formula; space group; system; lab value; functional; remark; result
orthorhombic C3Hf2Zr; No. 71; -; -; DFT (LDA); -; "unit-cell edge length a 3.251 Å; b-axis lattice constant 4.598 Å; unit cell dimension c 9.755 Å; D_calc 11.03 g/cm3; average distance from each atom to its closest neighbor 2.291 Å; shortest nearest-neighbor distance 2.287 Å"
tetragonal CGe2O2; No. 119; freestanding sheet, number of layers: 5; -; PBE+D3(BJ); -; VBM depth below vacuum 7.50 eV
diamond cubic Si; -; (110) surface plane, 15.4 Å layer with hydrogen surface passivation; -; HSE06@PBE; -; VBM depth below vacuum 4.99 eV
cubic AlN; No. 216; (110) surface plane, 6.2 Å thick film; -; DFT-PBEsol; -; "average distance from each atom to its closest neighbor 1.830 Å; slab thickness d between the centres of the outermost atoms 4.645 Å; shortest nearest-neighbor distance 1.794 Å"
orthorhombic AgCuS; No. 62; P dopant on a S site, on 1 of 8 sublattice sites; -; DFT (r2SCAN); -; "unit-cell edge length a 8.279 Å; b-axis lattice constant 3.901 Å; unit cell dimension c 6.716 Å; average nearest-neighbor distance at the 5-coordinate dopant site 2.331 Å; per-atom volume change ΔV/V_0 1.755 %"
hexagonal GeSb4Te7; -; Bi dopant on a Sb site (site 1 of 2), on 1 of 16 sublattice sites; -; PET-OMAD-S (machine-learned potential); doubtful: it includes the strain energy of another functional's geometry; substitutional energy -0.25 eV
trigonal HfOTe; No. 156; (11-20) surface plane, 7.1 Å thick film; -; DFT-PBEsol; -; VBM depth below vacuum 5.70 eV
trigonal MoNbS3Se; No. 156; P dopant on a S site (site 1 of 3), on 1 of 12 sublattice sites; -; GFN1-xTB (tight binding); doubtful: it relaxed to a cell whose proportions differ from the given one's by over 8%; density of electronic states g(E) within roughly 0.4 eV on either side of the Fermi level 0.674 states/eV per atom
L12 MnNi3; -; -; saturation moment per atom 1.1 μB (Cu3Au type, 0 K, ordered); PW91; -; magnetization M 1.19 μB/atom
orthorhombic ordered Zr0.25Ti1.75N; No. 38; neutral N monovacancy (site 1 of 3), pure-element reservoirs, 24-atom supercell; -; DFT (r2SCAN); -; ΔE_f 4.60 eV
cubic CdO; No. 216; neutral Cd monovacancy, 32-atom simulation cell, O-rich chemical potentials; -; DFT (r2SCAN); -; ΔE_f 3.32 eV
monoclinic Al2Cu; No. 12; (100) surface plane, 6.7 Å thick film; -; EAM (force field); -; specific surface energy 1.26 J/m²